{"compound": "zinc-blende AlAs", "space_group": "F-43m", "method": "DFT (r2SCAN)", "ionisation energy of a hydrogen-like donor [meV]": 47.6, "hydrogenic donor radius [Å]": 14.6, "static relative permittivity ε_r screening a point charge": 10.2}
{"compound": "monoclinic NdTaO4", "space_group": "C2/c", "method": "DFT (r2SCAN)", "elongation of the Wulff shape": 1.13, "flatness of the Wulff polyhedron": 1.35, "area fraction of the dominant facet family in the Wulff shape [%]": 29, "area-averaged γ of the equilibrium crystal shape (ECS) [J m-2]": 1.07, "formation energy of a 5-nanometer particle [eV per atom]": -3.388, "Wulff shape sphericity Ψ": 0.92}
{"compound": "monoclinic BaSrMg4Mn2Rh3Pd4", "space_group": "Cm", "method": "r2SCAN+rVV10", "ΔH_f [eV per atom]": -0.50}
{"compound": "tetragonal Ti2CuHg", "space_group": "P4mm", "method": "DFT (r2SCAN)", "total DOS at the Fermi energy [per eV per atom]": 0.57}
{"compound": "tetragonal KTl2In3Te2Se4", "space_group": "I4/mcm", "system": "(110) surface plane", "method": "r2SCAN+rVV10", "ionisation energy [eV]": 4.36}
{"compound": "6R-TaS2", "space_group": "R3m", "system": "scheme: MBD-FI, parts: layers", "method": "HSE06+MBD-FI (on r2SCAN+rVV10's structures)", "HSE06+MBD-FI exfoliation energy [meV/Å²]": 21.2}
{"compound": "cubic Sr(NO3)2", "space_group": "Pa-3", "measured": "formation enthalpy = -975.9 kJ/mol (298 K)", "method": "DFT (PBEsol)", "ΔH_f [eV per atom]": -1.23}
{"compound": "orthorhombic VMn8Si2B9", "space_group": "Cmcm", "method": "DFT (r2SCAN)", "cell volume per atom [Å^3/atom]": 8.7}